First-principles data

formula & space group & system & method & remark & result \\
\hline
a layer of atomic O on the Al-terminated γ-TiAl(110) surface & - & indices of the four-atom cell, 10.2 O atoms/nm² & RPBE on rescaled rev-vdW-DF2 geometries & the same calculation in rev-vdW-DF2 missed its lab check on pure metals & ⟨E_ads⟩ per O, reference H2O(g) − H2(g), negative if exothermic -1.58 eV \\
bare (-111)-oriented monoclinic HfO2 surface & - & one impact of a neutral 50 eV Ar atom, at 30° polar incidence onto a 0 K slab, trajectory passing 1.97 Å from O 1.0 Å below the top and 0.48 Å from Hf 1.5 Å below the top, depths measured from the host's highest atom, positive downward, negative above & r2SCAN molecular dynamics & one trajectory, not a mean & projectile KE after 0.8 fs 50.02 eV; projectile KE after 5 fs 50.03 eV; projectile KE after 9.2 fs 49.99 eV; projectile KE after 13.4 fs 49.77 eV; projectile KE after 17.6 fs 48.92 eV; projectile KE after 21.9 fs 44.11 eV \\
2H-molybdenum(IV) sulfide & #194 & N_S-Re_Mo pair, 2H, expt. lattice, 0 charge state & r2SCAN & such values missed their lab check, which had only other elements & initial-state Mo 3d BE shift vs. the perfect crystal (avg. of 2 atoms, 2.3 Å from defect center) 0.08 eV; initial-state chemical shift of the sulfur 2p binding energy for one atom 2.4 Å from the centre of the defect, referenced to the perfect lattice 0.17 eV; initial-state S 2p BE shift vs. the perfect crystal (avg. of 2 atoms, 2.6 Å from defect center) 0.21 eV; initial-state S 2p BE shift vs. the perfect crystal (avg. of 2 atoms, 3.2 Å from defect center) 0.28 eV; initial-state Mo 3d BE shift vs. the perfect crystal (avg. of 2 atoms, 3.3 Å from defect center) 0.10 eV; initial-state S 2p BE shift vs. the perfect crystal (avg. of 2 atoms, 3.4 Å from defect center) -0.08 eV \\
fluorinated wurtzite ZnO(10-10), with 11.9 F per nm² & - & C atom (bonded to H and 2 O) of intact adsorbed HCOOH, coverage 0.75 per nm² & PBEsol ΔSCF on r2SCAN+rVV10 geometries & not checked against measurements; the surface is metastable, as it has a lower form; at best metastable, as a reacted form is lower; less sure, as electrons probably drifted into a level that the hole pulls down & C 1s XPS chemical shift with respect to C bound to H and 2 O in gas-phase HCOOH -0.25 eV \\
heavily sodium-doped ZnTe (F-43m, 1.1×10²¹ dopant atoms/cm³ on 6.25% of the zinc sites) & - & periodic dopant array, charge state q = 0, cell fixed to the undoped r2SCAN+rVV10 lattice, no SOC & LAK on r2SCAN geometries & not checked against measurements & number of valence-band holes per acceptor 1 \\
amorphous In-Ga oxide (In:Ga = 2:1) & - & Ga atom (bonded to 4 O; to 5 O without the defect; 3.80 Å from the defect) at interstitial H (charge -1; as a hydroxyl; nearest metals In at 2.4 Å, In at 2.5 Å, In at 2.5 Å, In at 2.6 Å and Ga at 3.0 Å) & HSE06 on r2SCAN geometries & such values missed their lab check; a learned potential made the glass; metals trap two of the electrons, and in HSE06 such forms are almost never as stable as charge +1; includes a lasting rearrangement of the glass; the sign means little, as η is near 1 & gallium-71 quadrupolar coupling C_Q 18.1 MHz \\
bare (110)-oriented Mo & - & band of the rock of CH3 bonded to N (mixed with the antisymmetric N-C stretch of CH3 bonded to N; the 4th highest in wavenumber of 4 such; one mode per cell) at the reacting site before the step NMe2* → MeN=CH2* + H* (earlier: NMe2 is adsorbed alone), computational cell 1.1 nm² in area & PBEsol & not checked against measurements & IR band intensity per simulation cell (electric field along the surface normal) 0.0 km/mol \\
gas-phase oxygen transfer NbHCp2 + N2O → NbH(O)Cp2 + N2 & - & - & transition-state theory with Eckart tunneling on ωB97M-V//ωB97X-D3(BJ) & this method missed its lab check on rates; needs a change of spin, so may be far slower; a far lower saddle may exist; overstated, as the saddle lies below the reactants & common logarithm of the limiting high-pressure second-order rate constant in cm³/(molecule·s) at 100 °C via the singlet pathway -9.4; common logarithm of the limiting high-pressure second-order rate constant in cm³/(molecule·s) at 200 °C via the singlet pathway -9.5; common logarithm of the limiting high-pressure second-order rate constant in cm³/(molecule·s) at 300 °C via the singlet pathway -10.0; common logarithm of the limiting high-pressure second-order rate constant in cm³/(molecule·s) at 400 °C via the singlet pathway -10.5 \\
SiO2 layer on Si0.75Ge0.25(001) strained to match silicon in-plane & - & Si dangling bond (backed by two Si and one Ge, a centre of the Pb family) with N in place of the Si near the interface, 0.9 Å deep in Si0.75Ge0.25, measured from interface 1 & HSE06 & one site in one model; shallow levels aren't counted & stable charge from the valence band maximum to the conduction band minimum of Si0.75Ge0.25 0.00 e \\
bare zinc-blende ZnS(110) & - & surface Zn atom (bonded to 3 S, and to S of the adsorbate; 0.2 Å below the adsorbate-free surface's top heavy atom) beside intact adsorbed EtSH, θ = 0.82 nm⁻² & HSE06 ΔSCF on r2SCAN+rVV10 geometries & its lab check passed, but had no case like this & EB(Zn 2p3/2) − EB(substrate Zn 2p3/2) -0.13 eV \\
bare GaN(10-10) following hydrogen adsorption, 2.0 × 10¹⁴ cm⁻² H added & - & reaction H(g) → H(surface), periodic surface cell, 0.99 nm² in area & HSE06//r2SCAN+rVV10 & not checked against measurements & average reaction energy from zero to this coverage -3.21 eV \\
gaseous Co(acac)(OOH) & - & acac: acetylacetonate & PW6B95-D3(BJ)//ωB97X-D3(BJ) & - & doublet–quartet energy difference E(doublet) − E(quartet) 29.0 kJ/mol \\